GeSi₃ [Amm2], neutral germanium-on-silicon antisite defect (next to 4 Si), 32-atom supercell at +0.75% (112̄0) epitaxial strain; PBEsol; average outward displacement of the defect's nearest neighbors: 0.034 Å; largest displacement magnitude among host-lattice atoms: 0.042 Å
Bi₄Se₃Te₃ [Pm], neutral bismuth-site vacancy (site 6 of 8), supercell of 40 atoms; PBE+D3(BJ); average outward displacement of the defect's nearest neighbors: -0.243 Å; largest displacement magnitude among host-lattice atoms: 1.829 Å
gallium nitride (GaN), neutral gallium-on-nitrogen antisite defect, 36-atom supercell at +0.75% (0001) epitaxial strain; PBE; average outward displacement of the defect's nearest neighbors: 0.291 Å; largest displacement magnitude among host-lattice atoms: 0.315 Å
orthorhombic perovskite barium titanate, neutral titanium-site vacancy, 30-atom supercell at -1.6% (001) epitaxial strain; PBEsol; average outward displacement of the defect's nearest neighbors: 0.175 Å; largest displacement magnitude among host-lattice atoms: 0.285 Å